Computed values

At the r2SCAN level, PbSi$_{2}$N$_{4}$ [I$\bar{4}$2d, no. 122] shows a bulk modulus of 190 GPa.
In the lab, Sn3N4 (γ, spinel, Fd-3m) shows a shear modulus of 64 GPa (nanoindentation). At the PBEsol level, β-tritin tetranitride [P6$_{3}$/m, no. 176] shows a shear modulus (VRH average) of 31.34 GPa, a VRH-averaged elastic modulus E of 86.18 GPa, a C$_{11}$ of 142.9 GPa, a C$_{12}$ of 108.8 GPa, a C$_{13}$ of 71.50 GPa and a C$_{33}$ of 257.1 GPa.